Simulation summary

amorphous In-Ga-Zn oxide (In:Ga:Zn = 1:4:1), Ga atom (bonded to 4 O at 1.80 to 1.93 Å), defect-free, quenched sample 7 / HSE06 on r2SCAN geometries (remark: such values missed their lab check; a learned potential made the glass) / ⁷¹Ga quadrupole coupling C_Q (eQV_zz/h) -31.3 MHz
a-Ga2O3, Ga atom (bonded to 4 O; 3.21 Å from the defect) at an O vacancy with one H 2.6 Å away (charge -1; as H on metal; the missing O was bonded to 4 Ga; the metals nearest to the vacant site are Ga at 1.5 Å, Ga at 1.8 Å, Ga at 2.3 Å, Ga at 2.3 Å and Ga at 3.3 Å) / LAK on r2SCAN geometries (remark: such values missed their lab check; a learned potential made the glass; metals trap two of the electrons) / ⁷¹Ga quadrupole coupling C_Q (eQV_zz/h) -8.1 MHz
amorphous gallium-zinc oxide (5:1 Ga:Zn), Ga atom (bonded to 5 O; to 4 O without the defect; 3.93 Å from the defect) at an O vacancy (charge +2; the missing O was bonded to 3 Ga; nearest metals Ga at 1.8 Å, Ga at 1.9 Å, Ga at 2.6 Å, Ga at 3.2 Å and Ga at 3.3 Å) / r2SCAN (remark: such values missed their lab check; a learned potential made the glass; includes a lasting rearrangement of the glass) / ⁷¹Ga quadrupole coupling C_Q (eQV_zz/h) 25.3 MHz / EFG tensor asymmetry 0.39
amorphous indium-gallium oxide (1:5 In:Ga), Ga atom (with a share of the trapped electrons; neighbours O at 1.88, 1.88 and 1.93 Å; nearest metal Ga at 2.47 Å; 1.5 Å from the defect) at an O vacancy with one H 2.8 Å away (charge -1; as H on metal; the missing O was bonded to 3 Ga; the metals nearest to the vacant site are Ga at 1.5 Å, Ga at 1.7 Å, Ga at 2.2 Å, Ga at 3.2 Å and Ga at 3.3 Å) / HSE06 on r2SCAN geometries (remark: such values missed their lab check; a learned potential made the glass; metals trap two of the electrons, and in HSE06 such forms are almost never as stable as charge +1) / ⁷¹Ga quadrupole coupling C_Q (eQV_zz/h) -18.2 MHz / EFG tensor asymmetry 0.78
amorphous indium-gallium oxide (1:2 In:Ga), Ga atom (bonded to 4 O; 3.72 Å from the defect) at interstitial H (charge +1; as a hydroxyl; nearest metals Ga at 2.5 Å, Ga at 2.7 Å, Ga at 2.7 Å, In at 2.7 Å and Ga at 3.3 Å) / r2SCAN (remark: such values missed their lab check; a learned potential made the glass) / ⁷¹Ga quadrupole coupling C_Q (eQV_zz/h) -19.1 MHz / EFG tensor asymmetry 0.60
amorphous Ga-Zn oxide (Ga:Zn = 2:1), Ga atom (bonded to 4 O; 3.92 Å from the defect) at an O vacancy (charge 0; the missing O was bonded to 2 Ga and 1 Zn; nearest metals Ga at 1.5 Å, Ga at 1.6 Å, Zn at 2.4 Å, Zn at 3.1 Å and Ga at 3.2 Å) / LAK on r2SCAN geometries (remark: such values missed their lab check; a learned potential made the glass) / ⁷¹Ga quadrupole coupling C_Q (eQV_zz/h) -14.3 MHz
amorphous gallium-zinc oxide (1:1 Ga:Zn), Ga atom (bonded to 4 O at 1.83 to 1.88 Å) (the lower in coupling of 2 such), quenched, defect-free, sample ID 3 / r2SCAN (remark: such values missed their lab check; a learned potential made the glass) / ⁷¹Ga quadrupole coupling C_Q (eQV_zz/h) 10.4 MHz / EFG tensor asymmetry 0.76